Simulation summary

At the SevenNet-l3i5 (machine-learned potential) level, CdGa₂N₂O₄Zn₃ [P1, #1] shows a bulk modulus B of 132 GPa.
At the DFT (PBEsol) level, substitutional Zr (12-fold site) in δ-Cr (substituted fraction x = 1/32) shows a substitutional energy of 2.26 eV.
At the DFT (r2SCAN) level, Cl substituting for O in Ba2UNiO6 [Fm-3m] (1 in 18) shows a total magnetization of the cell of 6.998 μ_B and a maximum spin magnetic moment on a single atom of 1.619 μ_B.
At the DFT (r2SCAN) level, Au₅Cu [P-62m, #189] shows a unit-cell edge length a of 4.957 Å, a unit cell dimension c of 4.709 Å, a mass per unit volume of 17.37 g/cm^3, an average distance from each atom to its closest neighbor of 2.828 Å and a shortest interatomic distance d_min of 2.796 Å.
At the DFT (r2SCAN) level, a Pd dopant on an Au site in Au₃Hf₃Ir₂ [P-62m, #189] (substituted fraction x = 1/9) shows a substitutional energy of -0.23 eV.
According to DFT (r2SCAN), C₆Ta₅Zr [Cmmm, #65] has a unit-cell edge length a of 4.507 Å, a unit-cell edge length b of 13.49 Å, a unit cell dimension c of 4.507 Å, a mass per unit volume of 12.95 g/cm^3, an average distance from each atom to its closest neighbor of 2.232 Å and a shortest interatomic distance d_min of 2.209 Å.
At the DFT (r2SCAN) level, a neutral Sc monovacancy (11-fold site) in Ga₂Sc₅Si [Fmmm, #69] (relative to the pure elements, supercell of 32 atoms) shows a formation energy E_f of 2.10 eV.
According to DFT (r2SCAN), neutral La on the Ga site (site 1 of 4) in Au₃Ga₅La₂ [P-4m2, #115] (relative to the pure elements, supercell of 30 atoms) has a formation energy E_f of -0.17 eV.
According to DFT (LDA), the AlCrF₆(11-20) surface [R-3, #148] (thickness t = 9.9 Å) (remark: doubtful: it includes the strain energy of another functional's geometry) has a surface energy of 1.14 J/m2.
According to hybrid DFT (HSE06), AuNb₆Ni [Pm-3, #200] has an electronic density of states near the Fermi level (within about 0.4 eV) of 0.947 states/eV per atom.
At the WC level, a (001) thin film of GeSi₅Ta₃ (~13 Å thick ({0001} of the parent hexagonal lattice), outermost Si replaced by Ga) shows an electronic density of states near the Fermi level (within about 0.2 eV) of 0.440 states/eV per atom.
According to vdW-DF-cx, the AlMo(100) surface [P4/nmm, #129] (thickness t = 6.4 Å) (remark: doubtful: it includes the strain energy of another functional's geometry) has a surface energy of 2.90 J/m2.
According to DFT (r2SCAN), Co₂Ni₂Pd [R-3m, #166] has an enthalpy of formation of 0.06 eV per atom.
According to hybrid DFT (HSE06), a neutral Te monovacancy (site 1 of 3) in Te₈Ti₅ [C2/m, #12] (Te-rich case, periodic cell with 26 atoms) (remark: doubtful: it includes the strain energy of another functional's geometry) has a formation energy E_f of 2.64 eV.
At the MACE-MPA-0 (machine-learned potential) level, a neutral Cu monovacancy in Cr₃Cu₂S₈Sb [R-3m, #166] (relative to the pure elements, supercell of 28 atoms) shows a formation energy E_f of 0.85 eV.
At the hybrid DFT (HSE06) level, the Ta₁₀W(100) surface [C2/m, #12] (thickness t = 5.8 Å) (remark: doubtful: it includes the strain energy of another functional's geometry) shows a surface energy of 3.00 J/m2.